r2SCAN run on tetragonal Ti3In [I4/mmm] finished: max. atomic moment = 0.79 μ_B, μ_0M_s = 0.00 T, magnitude of the spin polarisation of the Fermi-level density of states = 0.00 %